Calculated properties

rhombohedral Al2TlCsCl8 (#148)
functional: r2SCAN+rVV10
mean Bader charge (Cs): 0.89 e
mean Bader charge (Tl): 0.81 e
mean Bader charge (Al): 2.46 e
mean Bader charge (Cl): -0.83 e

monoclinic Y2LaBa3Te6 (#12)
functional: r2SCAN+rVV10
mean Bader charge (Ba): 1.27 e
mean Bader charge (La): 1.56 e
mean Bader charge (Y): 1.75 e
mean Bader charge (Te): -1.48 e